Simulation summary

- *NH3 → *NH2 + *H on N(CH3)2*-precovered Mo(321), 3.6 N(CH3)2* nm⁻², cell cross-section 1.11 nm^2: rev-vdW-DF2 (remark: this method missed its lab check on clean surfaces' barriers; any barrier to entering the layer is left out) E_TS − E(gas-phase reactant) -0.09 eV
- reaction Ru(Me-amd)2(CO)2* → Ru(Me-amd)(CO)2* + Me-amd* on Ru(0001) precovered with 12.6 Si per nm², 1.59 nm² cell, Me-amd: N,N'-dimethylacetamidinate: optB88-vdW//rev-vdW-DF2 (remark: the same calculation in rev-vdW-DF2 missed its lab check on clean surfaces' barriers; the layer has a lower arrangement that the search missed; the surface itself rearranges; the search may have missed a lower arrangement of the layer; the path may rise further; only an estimate, as no saddle converged) E_TS − E(gas-phase reactant) -1.12 eV
- reaction Rh(acac)(cod)* → Rh(cyclo[CH2CH2CHCHCH2CHCHCH])(acac)* + H* on Rh(111) precovered with 5.1 O per nm², 1.57 nm² cell, acac: acetylacetonate, cod: 1,5-cyclooctadiene: RPBE//rev-vdW-DF2 (remark: any barrier to entering the layer is left out) E_TS − E(gas-phase reactant) 2.94 eV